When a ferroelectric Pca2_1 Hf$_{0.5}$Zr$_{0.5}$O$_2$(001) film sandwiched between Ti-terminated TiN(111) electrodes under short-circuit conditions (8 cation planes thick, ordered alloy, rock-salt TiN strained to fit the film, abrupt single-domain model, polarization counted from cubic fluorite, with Pt in place of the metal of the electrode's first plane at its top interface, polarized toward the top interface, at the interface that the polarization points away from) is calculated with r²SCAN+rVV10 (remark: not checked against measurements; an electrode reconstructed), the areal density of contacts between hafnium in the film and titanium in the electrode is 13.9 per nm², the minimum d(Hf–Ti) across the interface (film Hf, electrode Ti) is 2.99 Å and the avg. contact length, film Hf to electrode Ti is 3.50 Å. When the point defect Fe$_{Zr}$ in baddeleyite (zirconium oxide) (charge -2, spin 2, about C1 symmetry, nucleus: O with 2 Zr at 2.00 to 2.03 Å and 1 Fe at 2.15 Å, 2.15 Å from the atom with the most spin) is calculated with r²SCAN on HSE06 geometries (remark: in a test radical the isotropic part was over 25% off the all-electron value), the Fermi contact hyperfine coupling a$_{iso}$ of ¹⁷O is -10.7 MHz and the A$_{dip}$(¹⁷O) (A∥ = A$_{iso}$ + 2A_dip) is -2.28 MHz. We ran DD-RSH-CAM on vanadium substituting for Li in ferroelectric lithium tantalate [R3c] (remark: this method missed its lab check on levels) and found that its luminescence band width at 300 K for capture of an electron by the defect with charge +3 is 0.81 eV. We ran ωB97M-V//r²SCAN+rVV10 on the reaction O-H* + Sn(OMe)4 → O-Sn(OMe)3* + MeOH (first ligand exchange) on hydroxylated rutile SnO2(110), with 4.7 terminal OH and 4.7 bridging OH per nm² (1.29 nm² cell) (remark: not checked against measurements; other bonds change too; sensitive to the slab's thickness) and found that its adsorption energy before reaction (negative if bound) is -1.93 eV, its energy of the separated products relative to the separated reactants is -0.88 eV, its reaction energy ΔE, separated reactants → adsorbed products (before desorption) is -1.50 eV and its desorption energy of the gas-phase product is 0.62 eV. When Al(Me-amd)I2 adsorbed on Al/Cu-terminated η2-CuAl(001) (axes b < c < a) (Me-amd: N,N'-dimethylacetamidinate) is calculated with rev-vdW-DF2 (remark: this method missed its lab check), the adsorption energy E$_{ads}$ (negative = bound) is -2.74 eV and the ΔE$_f$ (vs. Al(s), CH$_4$(g), NH$_3$(g), HI(g), H$_2$(g)) is -1.55 eV. We ran DD-PBE0 on HSE06 geometries on the V$_{Ga}$–W$_{In}$ pair in IGZO (InGaZnO$_4$) [P2/m] (Ga and Zn ordered in rows, charge -1, spin 1/2, on the In site with 6 O at a mean 2.19 Å, about C1 symmetry, nucleus: W with 6 O at 1.80 to 2.10 Å, part of the defect and with the most spin) (remark: transition-metal guests' couplings missed their lab check; sensitive to the k-mesh; the orbital term is left out, and may be large; the isotropic part lacks core polarization) and found that its anisotropic ¹⁸³W hyperfine coupling constant b (A∥ = a + 2b) is -34.5 MHz. We ran PW6B95-D3(BJ)//ωB97X-D3(BJ) on the gas-phase oxidative addition Rh(CH2CHCH2)(CO)2 + CH4 → RhH(CH2CHCH2)(CH3)(CO)2 (remark: the same calculation in ωB97M-V missed its lab check on transition metals' reaction enthalpies; a species has a lower, rearranged form) and found that its heat of reaction ΔH at 298 K is 127.9 kJ mol⁻¹. When the Cr$_{i}$–In$_{Si}$ pair in c-silicon (+1 charge state, spin-2, near-Cs symmetry) is calculated with DD-PBE0 on HSE06 geometries, the spin population summed over all Cr atoms is 3.50 electrons, the spin population summed over all In atoms is -0.01 electrons and the spin population summed over all Si atoms is 0.51 electrons.